Formula, Symmetry, Method, Result, expt.
triclinic AuNaH3, P-1, r²SCAN+rVV10, number of electrons in occupied 5d states per Au atom 9.7; band center ε_5d − E_VBM of occupied Au states -2.70 eV; number of electrons in occupied 1s states per H atom 1.2; band center ε_1s − E_VBM of occupied H states -4.13 eV, -
rhombohedral TaLiO3, R3m, DFT (r2SCAN), r²SCAN energy gap without spin-orbit interaction 3.59 eV, TaLiO3 (R3c): band gap 4.8 eV
C20H16Cl2O4, P-1, r²SCAN+rVV10, principal EFG component Vzz at the Cl site 34.3 ×10²¹ V/m²; quadrupole asymmetry parameter for chlorine 0.11; size of the Cl NMR quadrupolar coupling CQ 67.7 MHz; highest NQR transition frequency for Cl 33.9 MHz, -
triclinic Ag9BS6, P1, DFT (r2SCAN), stiffness coefficient c45 -0.1 GPa; stiffness coefficient c46 0.5 GPa; stiffness coefficient c56 -0.4 GPa, -
La4Ir3, R-3m, DFT (r2SCAN), mean atoms-in-molecules (AIM) charge on La 1.35 e; mean atoms-in-molecules (AIM) charge on Ir -1.81 e, -
cubic Cr3NaRb4Br12, Im-3m, r²SCAN+U+rVV10, magnetization 0.22 T; electron spin polarisation at εF 100 %, -
La2Os2Cl, P63/mmc, r²SCAN+rVV10, L* 68; CIELAB a* 0.00; CIE b* 2; CIELAB chroma 2, -
TaV2Te6, C2/m, r²SCAN+rVV10, stiffness coefficient c46 2.8 GPa, -
triclinic MgMnVP2O8F2, P-1, r²SCAN+U, principal EFG component Vzz at the Mg site 1.44 ×10²¹ V/m²; quadrupole asymmetry parameter for magnesium 0.19; size of the Mg NMR quadrupolar coupling CQ 6.92 MHz; highest NQR transition frequency for Mg 2.06 MHz; principal EFG component Vzz at the Mn site 5.98 ×10²¹ V/m²; quadrupole asymmetry parameter for manganese 0.21, -
trigonal PuScAcO6, P-31c, r²SCAN+U, minimum plutonium–oxygen bond distance d_min 2.06 Å; minimum scandium–oxygen bond distance d_min 2.11 Å; minimum actinium–oxygen bond distance d_min 2.55 Å, -
CuTaNbTe4, Pm, DFT (r2SCAN), shear modulus μ 32.9 GPa; elastic modulus (E) 83.9 GPa; lateral contraction ratio ν 0.28; theoretical density 8.10 g cm⁻³; bulk modulus of elasticity 61.6 GPa; universal anisotropic index 0.41, -
MgPt7As2, I4/mmm, DFT (r2SCAN), unscreened plasma energy of the conduction electrons 5.28 eV; lowest unscreened intraband plasma energy over electric-field directions 5.10 eV; lowest plasmon excitation energy 17.20 eV; plasmonic figure of merit −ε′/ε″ at 633 nm 0.11; solar absorptance of an opaque sample 37 %; fraction of daylight transmitted by a 10-nm-thick film 19 %, -